First-principles data

When Na4H3Cl (Pm-3m) is calculated with rSCAN (remark: doubtful: it includes the strain energy of another functional's geometry), the formation energy is -0.66 eV/atom.